Within ωB97M-V/C-PCM//B3LYP-D4, aqueous-phase scission of the silicon–oxygen bond in Si(OSiH3)(OH)2-OH (a molecular model for SiO2) by HF (3 further explicit waters, etchant at 1 mol/L, an alternative to the lowest path found, associative path) (remark: this method missed its lab check) is found to have a Gibbs free energy barrier at 25 °C (largest rise from the reactants or any preceding minimum) of 73.7 kJ/mol.
the aqueous cleavage of the Si-N bond of Si(NH2)-NH at a corner of the cage Si4(NH)6, whose other corners bear H (a cluster model of silicon nitride) by HF (3 further explicit waters, etchant at 1 mol/L, direct path with no adduct) was studied in PBE0-D3(BJ)/SMD//B3LYP-D4 (remark: this method missed its lab check; ωB97M-V's Si-N barriers are far below those from measured etch rates), where its Gibbs free energy barrier at 25 °C (largest rise from the reactants or any preceding minimum) equals 13.9 kJ/mol and its log10 of the reaction rate per bond in 1/s from the Eyring equation at 25 °C with 1 M etchant equals 10.4.
Within LC-ωPBE-D3(BJ)/SMD//B3LYP-D4, NH3-assisted hydrolysis of the In–As bond in the InAs cluster model In(OH)2(H2O)-AsH2 in aqueous solution (3 further explicit waters, etchant at 1 mol/L, an alternative to the lowest path found, hydrolysis) (remark: this method missed its lab check; the metal has fewer neighbors than in many solids, so may react far more easily than its film; the metal may hold too few waters; ωB97M-V's barriers on metals are below measured ones) is found to have a Gibbs free energy barrier at 25 °C (largest rise from the reactants or any preceding minimum) of 101.6 kJ/mol.
Si-Si oxidation by HO2⁻(aq) at Si(OH)2-Si (edge of H-passivated Si10 cage, Si(100) cluster model) (3 further explicit waters, etchant at 1 mol/L, multistep oxidation) was studied in PBE0-D3(BJ)/SMD//B3LYP-D4 (remark: this method missed its lab check), where its Gibbs free energy barrier at 25 °C (largest rise from the reactants or any preceding minimum) equals 41.8 kJ/mol and its log10 of the reaction rate per bond in 1/s from the Eyring equation at 25 °C with 1 M etchant equals 5.5.
Within r2SCAN-D4/SMD//B3LYP-D4, the aqueous cleavage of the Si-Si bond of Si(OH)3-SiH3 (a cluster model of silicon) by H2F3⁻ (3 further explicit waters, etchant at 1 mol/L, associative path) (remark: this method missed its lab check) is found to have a Gibbs free energy barrier at 25 °C (largest rise from the reactants or any preceding minimum) of 47.8 kJ/mol and a log10 of the reaction rate per bond in 1/s from the Eyring equation at 25 °C with 1 M etchant of 4.4.
Within DLPNO-CCSD(T)/CBS//B3LYP-D4 plus ωB97M-V/SMD solvation, aqueous Si-Ge scission with F⁻ as the etching species (Si(GeH3)(OH)2-GeH3 cluster for SiGe) (3 further explicit waters, etchant at 1 mol/L, associative path) (remark: this method missed its lab check; ωB97M-V's barriers for Ge and SiGe are far above those from measured etch rates) is found to have a Gibbs free energy barrier at 25 °C (largest rise from the reactants or any preceding minimum) of 49.8 kJ/mol and a log10 of the reaction rate per bond in 1/s from the Eyring equation at 25 °C with 1 M etchant of 4.1.
Within PBE0-D3(BJ)/SMD//B3LYP-D4, the aqueous cleavage of the Ge-Si bond of Ge(OSiH3)3-SiH3 (a cluster model of SiGe under its native oxide) by HF (3 further explicit waters, etchant at 1 mol/L, a second alternative to the lowest path found, associative path) (remark: this method missed its lab check; ωB97M-V's barriers for Ge and SiGe are far above those from measured etch rates) is found to have a Gibbs free energy barrier at 25 °C (largest rise from the reactants or any preceding minimum) of 196.9 kJ/mol.
the aqueous cleavage of the Si-O bond of Si(C3H7)(OH)2-OSiH3 (a cluster model of a low-k film or a silane's monolayer) by water (helped by H3PO4) (3 further explicit waters, etchant at 1 mol/L, an alternative to the lowest path found, direct path with no adduct) was studied in PBE0-D3(BJ)/SMD//B3LYP-D4 (remark: this method missed its lab check), where its Gibbs free energy barrier at 25 °C (largest rise from the reactants or any preceding minimum) equals 96.0 kJ/mol.
Ge-Si bond oxidation in an aqueous medium with Br2 as the oxidizing agent (SiGe represented by a Ge(SiH3)(OH)2-SiH3 cluster) (3 further explicit waters, etchant at 1 mol/L, one-step oxidation) was studied in r2SCAN-D4/SMD//B3LYP-D4 (remark: this method missed its lab check; ωB97M-V's barriers for Ge and SiGe are far above those from measured etch rates), where its Gibbs free energy barrier at 25 °C (largest rise from the reactants or any preceding minimum) equals 47.1 kJ/mol and its log10 of the reaction rate per bond in 1/s from the Eyring equation at 25 °C with 1 M etchant equals 4.5.
Within ωB97M-V/SMD//B3LYP-D4, the aqueous cleavage of the Si-Si bond of Si(OH)3-SiH3 (a cluster model of silicon) by HF2⁻ (6 further explicit waters, etchant at 1 mol/L, an alternative to the lowest path found, associative path) (remark: this method missed its lab check) is found to have a Gibbs free energy barrier at 25 °C (largest rise from the reactants or any preceding minimum) of 66.6 kJ/mol.
H3PO4-induced Ta–N bond rupture in the oxidized tantalum nitride surface model TaO(OH)2-NHTaO(OH)2 under aqueous conditions (3 further explicit waters, etchant at 1 mol/L, a path on which the metal first binds the new group) was studied in LC-ωPBE-D3(BJ)/SMD//B3LYP-D4 (remark: this method missed its lab check; the metal has fewer neighbors than in many solids, so may react far more easily than its film; the metal may hold too few waters; ωB97M-V's barriers on metals are below measured ones; forms with a further bridge, which can be much lower, were left out), where its Δ‡G at 25 °C (greatest increase from the reactants or any preceding local minimum, counting those off the path) equals 74.1 kJ/mol and its log10 of the reaction rate per bond in 1/s from the Eyring equation at 25 °C with 1 M etchant equals -0.2.
Within LC-ωPBE-D3(BJ)/SMD//B3LYP-D4, In-O bond breaking by HF2⁻(aq) in In2O3 modeled as an InF2(H2O)-OIn(OH)2(H2O) cluster (3 further explicit waters, etchant at 1 mol/L, an alternative to the lowest path found, a path on which the metal first binds the new group) (remark: this method missed its lab check; the metal has fewer neighbors than in many solids, so may react far more easily than its film; the metal may hold too few waters; ωB97M-V's barriers on metals are below measured ones; forms with a further bridge, which can be much lower, were left out) is found to have a Gibbs free energy barrier at 25 °C (largest rise from the reactants or any preceding minimum) of 55.6 kJ/mol.